DFT results

the gas-phase dissociation SiO(OH)⁺ → SiO⁺ + OH
functional: ωB97M-V//ωB97X-D3(BJ)
remark: not checked against measurements
dissociation energy at 0 K: 4.88 eV

gas-phase dissociation Hf(MeCp)2(OMe)⁻ → Hf(MeCp)2⁻ + OCH3
functional: ωB97M-V//ωB97X-D3(BJ)
remark: not checked against measurements; more diffuse functions might bind the anion more
dissociation energy at 0 K: 5.04 eV

gas-phase dissociation InH2(OEt)⁻ → InH2 + OEt⁻
functional: ωB97M-V//ωB97X-D3(BJ)
remark: not checked against measurements
dissociation energy at 0 K: 2.43 eV

the gas-phase dissociation n-C3F7⁺ → C2F5⁺ + CF2, parent molecule: heptafluoropropyl radical
functional: ωB97M-V//ωB97X-D3(BJ)
remark: not checked against measurements
dissociation energy at 0 K: 2.32 eV

the gas-phase dissociation LuOCl⁺ → LuCl + O⁺
functional: ωB97M-V//ωB97X-D3(BJ)
remark: not checked against measurements
dissociation energy at 0 K: 10.54 eV

gas-phase elimination of an atomic chlorine anion from GaCl(AsH3)⁻ to leave Ga(AsH3)
functional: ωB97M-V//ωB97X-D3(BJ)
remark: not checked against measurements
dissociation energy at 0 K: 1.40 eV

the gas-phase dissociation Fe(C4H6)⁻ → Fe⁻ + 1,3-C4H6, ligand: butadiene
functional: ωB97M-V//ωB97X-D3(BJ)
remark: not checked against measurements; unsure, as CCSD(T) disagrees; a ground state's spin is unsure; spin-contaminated
dissociation energy at 0 K: 1.24 eV

dissociation of Ge(O)H⁻ into GeO⁻ and H in the gas phase
functional: ωB97M-V//ωB97X-D3(BJ)
remark: not checked against measurements
dissociation energy at 0 K: 2.59 eV

the gas-phase dissociation SiEtCl⁻ → SiEt + Cl⁻
functional: ωB97M-V//ωB97X-D3(BJ)
remark: not checked against measurements
dissociation energy at 0 K: 1.84 eV

the gas-phase dissociation V(OH)3⁻ → V(OH)2 + OH⁻
functional: ωB97M-V//ωB97X-D3(BJ)
remark: not checked against measurements
dissociation energy at 0 K: 3.06 eV

the gas-phase dissociation NbO2(OH)⁺ → NbO(OH) + O⁺
functional: ωB97M-V//ωB97X-D3(BJ)
remark: not checked against measurements
dissociation energy at 0 K: 10.36 eV

the gas-phase dissociation MoO2HCl⁺ (rearranged) → MoO2Cl⁺ + H
functional: ωB97M-V//ωB97X-D3(BJ)
remark: not checked against measurements
dissociation energy at 0 K: 3.61 eV

formation of the InH2⁻ product ion from gas-phase InH2(AsH3)⁻ by AsH3 loss
functional: ωB97M-V//ωB97X-D3(BJ)
remark: not checked against measurements
dissociation energy at 0 K: 0.20 eV

WF(OH)⁺ → F⁺ + W(OH) in the gas phase
functional: ωB97M-V//ωB97X-D3(BJ)
remark: not checked against measurements; a ground state's spin is unsure
dissociation energy at 0 K: 15.96 eV

gas-phase dissociation ZnMe(O2CH)⁻ → ZnMe + O2CH⁻
functional: ωB97M-V//ωB97X-D3(BJ)
remark: not checked against measurements
dissociation energy at 0 K: 1.26 eV

Zr + O⁺ dissociation channel of gas-phase ZrO⁺
functional: ωB97M-V//ωB97X-D3(BJ)
remark: not checked against measurements; an atom's spin-orbit lowering may be too small
dissociation energy at 0 K: 14.71 eV

unimolecular decomposition of the free TaO(NH2)3 cation to O + Ta(NH2)3⁺
functional: ωB97M-V//ωB97X-D3(BJ)
remark: not checked against measurements
dissociation energy at 0 K: 4.91 eV

gas-phase dissociation TiCl2(NEt2)⁺ (rearranged) → TiCl(NEt2)⁺ + Cl
functional: ωB97M-V//ωB97X-D3(BJ)
remark: not checked against measurements
dissociation energy at 0 K: 3.64 eV

the gas-phase dissociation HNCO⁺ → HNC⁺ + O, parent molecule: isocyanic acid
functional: ωB97M-V//ωB97X-D3(BJ)
remark: not checked against measurements
dissociation energy at 0 K: 6.44 eV

gas-phase dissociation SeH(OiPr)⁻ → SeH⁻ + OiPr
functional: ωB97M-V//ωB97X-D3(BJ)
remark: not checked against measurements
dissociation energy at 0 K: 0.68 eV

gas-phase dissociation SnCl2(OtBu)⁺ → SnCl2⁺ + OtBu
functional: ωB97M-V//ωB97X-D3(BJ)
remark: not checked against measurements; the ion is at best metastable
dissociation energy at 0 K: 3.35 eV

gas-phase dissociation GeMe3(NC4H8)⁺ → GeMe2(NC4H8)⁺ + CH3, ligand: pyrrolidino
functional: ωB97M-V//ωB97X-D3(BJ)
remark: not checked against measurements
dissociation energy at 0 K: 1.89 eV

gas-phase dissociation SeMeBr⁻ → SeMe⁻ + Br
functional: ωB97M-V//ωB97X-D3(BJ)
remark: not checked against measurements
dissociation energy at 0 K: 2.01 eV

gas-phase dissociation BCl(OEt)⁻ (in loosely held pieces) → B(OEt)⁻ (as loosely held pieces) + Cl
functional: ωB97M-V//ωB97X-D3(BJ)
remark: not checked against measurements
dissociation energy at 0 K: 3.53 eV

gas-phase dissociation HfCpMe2⁺ → HfCpMe⁺ + CH3
functional: ωB97M-V//ωB97X-D3(BJ)
remark: not checked against measurements
dissociation energy at 0 K: 3.26 eV

gas-phase dissociation 4-MeOC6H4NH2⁻ (in loosely held pieces) → C7H8NO (SMILES COc1ccc([NH])cc1) + H⁻, parent molecule: 4-methoxyaniline
functional: ωB97M-V//ωB97X-D3(BJ)
remark: not checked against measurements; the ion is at best metastable
dissociation energy at 0 K: 2.37 eV

unimolecular decomposition of the free FeH(CO)2 cation to H + Fe(CO)2⁺
functional: ωB97M-V//ωB97X-D3(BJ)
remark: not checked against measurements; a ground state's spin is unsure; a structure keeps a stray imaginary mode
dissociation energy at 0 K: 1.44 eV

gas-phase dissociation AsH2(SiMe3)⁺ → AsH(SiMe3)⁺ (rearranged) + H
functional: ωB97M-V//ωB97X-D3(BJ)
remark: not checked against measurements
dissociation energy at 0 K: 2.34 eV

the gas-phase dissociation BHEt2⁺ → BHEt + C2H5⁺
functional: ωB97M-V//ωB97X-D3(BJ)
remark: not checked against measurements
dissociation energy at 0 K: 2.77 eV

the gas-phase dissociation SiO⁻ → Si⁻ + O
functional: ωB97M-V//ωB97X-D3(BJ)
remark: not checked against measurements; more diffuse functions might bind the anion more
dissociation energy at 0 K: 6.97 eV

gas-phase dissociation TaF4(OtBu)⁻ → TaF3(OtBu)⁻ + F
functional: ωB97M-V//ωB97X-D3(BJ)
remark: not checked against measurements
dissociation energy at 0 K: 5.30 eV

gas-phase dissociation SiI(NMe2)2⁺ → SiI(NMe2) + NMe2⁺
functional: ωB97M-V//ωB97X-D3(BJ)
remark: not checked against measurements; a ground state's spin is unsure; the ion is taken intact, though it has a lower isomer
dissociation energy at 0 K: 5.05 eV